With r2SCAN + SOC, we obtain for n-type carriers in calcium closo-dodecaborate (CaB12H12) [#15] a S at carrier concentration 1e+18 cm⁻³ and T = 900 K of -603 μV K⁻¹, a S at carrier concentration 1e+19 cm⁻³ and T = 900 K of -406 μV K⁻¹, a S at carrier concentration 1e+20 cm⁻³ and T = 900 K of -217 μV K⁻¹ and a S at carrier concentration 1e+21 cm⁻³ and T = 900 K of -85 μV K⁻¹. With r2SCAN + SOC, we obtain for n-type carriers in CsBiO2 [#15] a S at carrier concentration 1e+18 cm⁻³ and T = 900 K of -715 μV K⁻¹, a S at carrier concentration 1e+19 cm⁻³ and T = 900 K of -517 μV K⁻¹, a S at carrier concentration 1e+20 cm⁻³ and T = 900 K of -320 μV K⁻¹ and a S at carrier concentration 1e+21 cm⁻³ and T = 900 K of -131 μV K⁻¹. Calculations on holes in Cu2ZrTe2Se [#12] with r2SCAN + SOC (remark: The undoped crystal's own electrons and holes change the coefficient by 10 μV/K or more up to 10¹⁸ per cm³ at 300 K, up to 10¹⁹ at 600 K and up to 10²⁰ at 900 K, and the second set's often at heavier doping and lower temperature too. Those values hang on the gap, and on giving electrons and holes the same relaxation time. r2SCAN usually makes a gap too narrow. HSE06 gives these bands a gap of 0.60 eV) yield a S at carrier concentration 1e+18 cm⁻³ and T = 900 K of 64 μV K⁻¹, a S at carrier concentration 1e+19 cm⁻³ and T = 900 K of 105 μV K⁻¹, a S at carrier concentration 1e+20 cm⁻³ and T = 900 K of 170 μV K⁻¹ and a S at carrier concentration 1e+21 cm⁻³ and T = 900 K of 86 μV K⁻¹. Calculations on holes in ThOs4As12 [#204] with HSE06 + SOC yield a S at carrier concentration 1e+18 cm⁻³ and T = 900 K of 247 μV K⁻¹, a S at carrier concentration 1e+19 cm⁻³ and T = 900 K of 306 μV K⁻¹ and a S at carrier concentration 1e+20 cm⁻³ and T = 900 K of 156 μV K⁻¹. With r2SCAN + SOC, we obtain for n-type carriers in vanadium diarsenide (VAs2) [#12] (remark: The undoped crystal's own electrons and holes change the coefficient by 10 μV/K or more up to 10²⁰ per cm³ at 300 K, up to 10²¹ at 600 K and up to 10²¹ at 900 K, and the second set's often at heavier doping and lower temperature too. Those values hang on the overlap, and on giving electrons and holes the same relaxation time. r2SCAN can close a real gap. HSE06 gives these bands no gap) a S at carrier concentration 1e+18 cm⁻³ and T = 900 K of -15 μV K⁻¹, a S at carrier concentration 1e+19 cm⁻³ and T = 900 K of -16 μV K⁻¹, a S at carrier concentration 1e+20 cm⁻³ and T = 900 K of -21 μV K⁻¹ and a S at carrier concentration 1e+21 cm⁻³ and T = 900 K of -48 μV K⁻¹. With HSE06 + SOC, we obtain for n-type carriers in YAlS3 [#62] a S at carrier concentration 1e+18 cm⁻³ and T = 900 K of -752 μV K⁻¹, a S at carrier concentration 1e+19 cm⁻³ and T = 900 K of -554 μV K⁻¹, a S at carrier concentration 1e+20 cm⁻³ and T = 900 K of -356 μV K⁻¹ and a S at carrier concentration 1e+21 cm⁻³ and T = 900 K of -165 μV K⁻¹. With HSE06 + SOC, we obtain for electrons in tolovkite (IrSbS) [P213] a S at carrier concentration 1e+18 cm⁻³ and T = 900 K of -810 μV K⁻¹, a S at carrier concentration 1e+19 cm⁻³ and T = 900 K of -612 μV K⁻¹, a S at carrier concentration 1e+20 cm⁻³ and T = 900 K of -414 μV K⁻¹ and a S at carrier concentration 1e+21 cm⁻³ and T = 900 K of -221 μV K⁻¹. Calculations on holes in SrTaAsO6 [P312] with r2SCAN + SOC (remark: The holes are so heavy that they may hop rather than move in bands, which the calculation assumes) yield a S at carrier concentration 1e+18 cm⁻³ and T = 900 K of 885 μV K⁻¹, a S at carrier concentration 1e+19 cm⁻³ and T = 900 K of 687 μV K⁻¹, a S at carrier concentration 1e+20 cm⁻³ and T = 900 K of 488 μV K⁻¹ and a S at carrier concentration 1e+21 cm⁻³ and T = 900 K of 290 μV K⁻¹.